Calculated properties

- M-phase (P21/c) Hf0.5Zr0.5O2 (001) film with 6 layers of metal ions and vacuum on both sides, clean slab, biaxial strain ε = -1.5%, Hf planes alternating with Zr planes: r²SCAN on r²SCAN+rVV10 geometries (remark: not checked against measurements) surface formation energy (mean of both faces, relative to the equally strained crystal) 1.60 J/m^2, total energy minus that of the strain-free bulk P21/c structure 455.4 meV per cation, ΔE_bulk of the parent crystal at the same strain vs. the strain-free m-phase (P21/c) 26.2 meV per cation, absolute vacuum-level difference between the two surfaces 0.12 eV
- vacuum-separated ZrO2 (010) slab containing 3 cation planes and constructed from the non-centrosymmetric orthorhombic structure (space group Pca2_1), without surface passivation, polar axis along [001]: HSE06 on r²SCAN+rVV10 geometries (remark: not checked against measurements; it may have no barrier to the lower form; only metastable) surface formation energy (mean of both faces) 2.01 J/m^2, ΔE vs. bulk monoclinic (P21/c) 1182.5 meV per cation, absolute vacuum-level difference between the two surfaces 0.35 eV
- vacuum-separated HfO2 (111) slab containing 5 cation planes and constructed from the non-centrosymmetric orthorhombic structure (space group Pca2_1), polar axis c, in-plane lattice relaxed, with areas as cut, with 1 × (OH⁻ added on the positive face and H⁺ added on the negative face) per 45 Å² cell: r²SCAN on r²SCAN+rVV10 geometries (remark: not checked against measurements) surface formation energy (mean of both faces, relative to the crystal and free H2O at 0 K) 1.01 J/m^2, relative energy ΔE taking the bulk m-phase (P21/c) and isolated H2O at 0 K as zero 344.8 meV per cation, relative energy of the parent bulk polymorph, referenced to bulk monoclinic P21/c 61.7 meV per cation, energy of reaction of the pristine film with H2O, per charge pair formed on its faces (negative if exothermic) -2.640 eV